First-principles data

According to HSE06 + spin-orbit coupling, holes in Be2TeS [I-42d] has an absolute Seebeck coefficient S(T = 300 K) at doping level N = 1e+18 cm⁻³ of 455 uV/K, an absolute Seebeck coefficient S(T = 300 K) at doping level N = 1e+19 cm⁻³ of 266 uV/K, an absolute Seebeck coefficient S(T = 300 K) at doping level N = 1e+20 cm⁻³ of 128 uV/K and an absolute Seebeck coefficient S(T = 300 K) at doping level N = 1e+21 cm⁻³ of 59 uV/K.
According to r²SCAN + spin-orbit coupling, holes in strontium tungstate [P4/nbm, #125] has an absolute Seebeck coefficient S(T = 300 K) at doping level N = 1e+18 cm⁻³ of 801 uV/K, an absolute Seebeck coefficient S(T = 300 K) at doping level N = 1e+19 cm⁻³ of 603 uV/K, an absolute Seebeck coefficient S(T = 300 K) at doping level N = 1e+20 cm⁻³ of 406 uV/K and an absolute Seebeck coefficient S(T = 300 K) at doping level N = 1e+21 cm⁻³ of 213 uV/K.
According to HSE06 + spin-orbit coupling, electrons in SrB12H12 [P31c] has an absolute Seebeck coefficient S(T = 300 K) at doping level N = 1e+18 cm⁻³ of -539 uV/K, an absolute Seebeck coefficient S(T = 300 K) at doping level N = 1e+19 cm⁻³ of -348 uV/K, an absolute Seebeck coefficient S(T = 300 K) at doping level N = 1e+20 cm⁻³ of -200 uV/K and an absolute Seebeck coefficient S(T = 300 K) at doping level N = 1e+21 cm⁻³ of -114 uV/K.
At the HSE06 + spin-orbit coupling level, holes in tetragonal SrZrO3 [I4/mcm] shows an absolute Seebeck coefficient S(T = 300 K) at doping level N = 1e+18 cm⁻³ of 732 uV/K, an absolute Seebeck coefficient S(T = 300 K) at doping level N = 1e+19 cm⁻³ of 534 uV/K, an absolute Seebeck coefficient S(T = 300 K) at doping level N = 1e+20 cm⁻³ of 337 uV/K and an absolute Seebeck coefficient S(T = 300 K) at doping level N = 1e+21 cm⁻³ of 151 uV/K.
At the HSE06 + spin-orbit coupling level, holes in zinc cyanamide [I-42d, #122] shows an absolute Seebeck coefficient S(T = 300 K) at doping level N = 1e+18 cm⁻³ of 718 uV/K, an absolute Seebeck coefficient S(T = 300 K) at doping level N = 1e+19 cm⁻³ of 519 uV/K, an absolute Seebeck coefficient S(T = 300 K) at doping level N = 1e+20 cm⁻³ of 321 uV/K and an absolute Seebeck coefficient S(T = 300 K) at doping level N = 1e+21 cm⁻³ of 127 uV/K.
According to HSE06 + spin-orbit coupling, holes in Ca5(BO3)3F [Cm] has an absolute Seebeck coefficient S(T = 300 K) at doping level N = 1e+18 cm⁻³ of 705 uV/K, an absolute Seebeck coefficient S(T = 300 K) at doping level N = 1e+19 cm⁻³ of 507 uV/K, an absolute Seebeck coefficient S(T = 300 K) at doping level N = 1e+20 cm⁻³ of 311 uV/K and an absolute Seebeck coefficient S(T = 300 K) at doping level N = 1e+21 cm⁻³ of 124 uV/K.
At the HSE06 + spin-orbit coupling level, electrons in LaBa2SbO6 [C2/m, #12] shows an absolute Seebeck coefficient S(T = 300 K) at doping level N = 1e+18 cm⁻³ of -451 uV/K, an absolute Seebeck coefficient S(T = 300 K) at doping level N = 1e+19 cm⁻³ of -261 uV/K, an absolute Seebeck coefficient S(T = 300 K) at doping level N = 1e+20 cm⁻³ of -110 uV/K and an absolute Seebeck coefficient S(T = 300 K) at doping level N = 1e+21 cm⁻³ of -40 uV/K.
At the HSE06 + spin-orbit coupling level, electrons in LiNbO3-type ZnPbO3 shows an absolute Seebeck coefficient S(T = 300 K) at doping level N = 1e+18 cm⁻³ of -286 uV/K, an absolute Seebeck coefficient S(T = 300 K) at doping level N = 1e+19 cm⁻³ of -115 uV/K and an absolute Seebeck coefficient S(T = 300 K) at doping level N = 1e+20 cm⁻³ of -30 uV/K.